{"formula": "hcp Hf(10-10) surface", "case": "t_film = 5.5 Å", "xc": "rev-vdW-DF2", "workfunction [eV]": 4.20, "experiment": "Hf (P63/mmc): work function = 3.6 eV (thermionic)"}
{"formula": "In", "case": "(10-11) film, about 12 Å thick", "xc": "GGA-PBE", "workfunction [eV]": 3.74}
{"formula": "Li2LuIn(110) surface", "sg": "#225", "case": "t_film = 7.2 Å", "xc": "GGA-PBE", "workfunction [eV]": 3.76}
{"formula": "SrCd", "case": "(110)-oriented film, roughly 11 angstroms thick", "xc": "GGA-PBEsol", "workfunction [eV]": 2.86}